Simulation summary

DFT-PBEsol gives W2CoNi2Si4 (Imm2) an energy of formation of -0.1 eV per atom. MACE-MPA-0 (machine-learned potential) predicts that ZrHfB4 (P6/mmm, No. 191) has an energy of formation of -1.0 eV per atom. DFT-PBEsol gives Al3GaLa (I4mm, No. 107) an energy of formation of -0.4 eV per atom. MACE-MPA-0 (machine-learned potential) gives CdIn2GeSe4 (I-42m, No. 121) an energy of formation of -0.4 eV per atom. PET-MAD-S 1.6 (machine-learned potential) predicts that Ga5Al3Ca2 (C222, No. 21) has an energy of formation of -0.4 eV per atom. hybrid DFT (HSE06) predicts that PbCd3Se2TeS (Fmm2) has an energy of formation of -0.6 eV per atom. DFT-PBEsol gives Pt5NbTa3 (Imm2, No. 44) an energy of formation of -0.5 eV per atom. hybrid DFT (HSE06) gives TiHf2SiC4 (P3m1, No. 156) an energy of formation of -0.2 eV per atom.